DFT results

## amorphous In-Zn oxide (In:Zn = 2:1), O atom (bonded to 2 In and 1 Zn; to 3 In and 1 Zn without the defect; 3.00 Å from the defect) at an O vacancy holding one H (charge +1; as H on metal; the missing O was bonded to 3 In and 1 Zn; nearest metals Zn at 1.8 Å, In at 2.1 Å, In at 2.3 Å, In at 2.6 Å and In at 3.4 Å)
r²SCAN results
remark: such values missed their lab check; a learned potential made the glass; the sign means little, as η is near 1
oxygen-17 quadrupolar coupling C_Q: 1.24 MHz
electric-field-gradient (EFG) asymmetry η: 0.94

## amorphous InGaZnO4 generated with a cooling rate of 3 K/ps, O atom (bonded to 2 In and 1 Zn; 2.87 Å from the defect) at an O vacancy holding two H (charge 0; as two H on metals; the missing O was bonded to 3 Ga; nearest metals Ga at 1.6 Å, Ga at 2.1 Å, Ga at 2.8 Å, Ga at 2.9 Å and Zn at 3.3 Å)
LAK on r2SCAN geometries results
remark: such values missed their lab check; a learned potential made the glass; includes a lasting rearrangement of the glass
oxygen-17 quadrupolar coupling C_Q: 4.17 MHz

## a-InGaZnO (In:Ga:Zn = 5:1:3), O atom (bonded to 1 Ga and 2 Zn; 2.74 Å from the defect) at interstitial H (charge -1; as H on metal; nearest metals Zn at 1.6 Å, Zn at 1.7 Å, Zn at 2.9 Å, In at 2.9 Å and Ga at 3.0 Å)
LAK on r2SCAN geometries results
remark: such values missed their lab check; a learned potential made the glass; usually not the lowest form at this charge; the sign means little, as η is near 1
oxygen-17 quadrupolar coupling C_Q: -4.39 MHz

## amorphous In-Ga-Zn oxide (In:Ga:Zn = 5:1:6), O atom (bonded to 1 In and 3 Zn; 3.57 Å from the defect) at an O vacancy holding two H (charge +2; as one H on metal and a hydroxyl; the missing O was bonded to 2 In and 1 Ga; nearest metals Ga at 1.7 Å, In at 2.1 Å, Zn at 3.2 Å, In at 3.3 Å and Zn at 3.4 Å)
HSE06 on r2SCAN geometries results
remark: such values missed their lab check; a learned potential made the glass
oxygen-17 quadrupolar coupling C_Q: 1.91 MHz

## a-InGaZnO (In:Ga:Zn = 3:1:2), O atom (bonded to 1 In, 1 Ga and 2 Zn at 2.01 to 2.29 Å), defect-free, melt-quenched sample 1
r²SCAN results
remark: such values missed their lab check; a learned potential made the glass
oxygen-17 quadrupolar coupling C_Q: 2.04 MHz
electric-field-gradient (EFG) asymmetry η: 0.28

## a-InGaZnO (In:Ga:Zn = 2:2:1), O atom (bonded to 1 In and 2 Ga; 2.70 Å from the defect) at interstitial H (charge -1; as H on metal; nearest metals In at 1.8 Å, Ga at 2.7 Å, In at 2.9 Å, Ga at 3.3 Å and Ga at 3.7 Å)
LAK on r2SCAN geometries results
remark: such values missed their lab check; a learned potential made the glass; usually not the lowest form at this charge; includes a lasting rearrangement of the glass
oxygen-17 quadrupolar coupling C_Q: 5.62 MHz

## a-InGaZnO (In:Ga:Zn = 1:3:6), O atom (bonded to 2 Ga and 1 Zn; 3.11 Å from the defect) at interstitial H (charge -1; as a hydroxyl; nearest metals Zn at 2.5 Å, Zn at 2.6 Å, In at 2.7 Å, Ga at 3.0 Å and Zn at 3.0 Å)
LAK on r2SCAN geometries results
remark: such values missed their lab check; a learned potential made the glass; it may ionize in a larger cell; metals trap two of the electrons, and in HSE06 such forms are almost never as stable as charge +1; includes a lasting rearrangement of the glass
oxygen-17 quadrupolar coupling C_Q: 5.22 MHz

## a-InGaZnO (In:Ga:Zn = 1:2:1), O atom (bonded to 1 Ga and 2 Zn; to 1 In, 1 Ga and 1 Zn without the defect; 3.86 Å from the defect) at interstitial H (charge -1; as a hydroxyl; nearest metals In at 2.5 Å, In at 2.6 Å, In at 2.6 Å, Ga at 2.9 Å and In at 3.0 Å)
r²SCAN results
remark: such values missed their lab check; a learned potential made the glass; it may ionize in a larger cell; metals trap two of the electrons, and in HSE06 such forms are almost never as stable as charge +1; includes a lasting rearrangement of the glass
oxygen-17 quadrupolar coupling C_Q: 5.59 MHz
electric-field-gradient (EFG) asymmetry η: 0.38